Simulation summary

[DFT (PBEsol)] ScIn2N3 in P-3m1: elastic constant C13 = 99.76 GPa, elastic constant C33 = 356.2 GPa, elastic constant C44 = 91.57 GPa, Poisson's ratio (Hill average) = 0.258, longitudinal speed of sound in a polycrystal = 6.808 km/s, transverse speed of sound in a polycrystal = 3.888 km/s
[DFT (PBEsol)] NbCaNO₂ in P4mm: elastic constant C13 = 86.75 GPa, elastic constant C33 = 86.54 GPa, elastic constant C44 = 38.84 GPa, Poisson's ratio (Hill average) = 0.304, longitudinal speed of sound in a polycrystal = 6.072 km/s, transverse speed of sound in a polycrystal = 3.223 km/s
[DFT (PBEsol)] Zn₂AgCa in R3m: elastic constant C13 = 23.68 GPa, elastic constant C33 = 48.79 GPa, elastic constant C44 = 17.45 GPa, Drude plasma energy (mean over directions) = 6.566 eV, Drude plasma energy (in the basal plane) = 7.244 eV, Drude plasma energy (along c) = 4.937 eV
[DFT (PBEsol)] InCu₂BSe₄ in I-4: elastic constant C13 = 64.80 GPa, elastic constant C33 = 107.3 GPa, elastic constant C44 = 40.78 GPa, Poisson's ratio (Hill average) = 0.323, longitudinal speed of sound in a polycrystal = 4.512 km/s, transverse speed of sound in a polycrystal = 2.308 km/s